{"compound": "I4/mmm Pt2Si(112) with 8.1 O atoms per nm², deposited at random and annealed", "system": "mean of 2 samples, 137 Å² surface cell", "method": "r2SCAN", "mean Pt-O bond length between added atoms and the substrate [Å]": 2.16, "mean Si-O bond length between added atoms and the substrate [Å]": 1.62}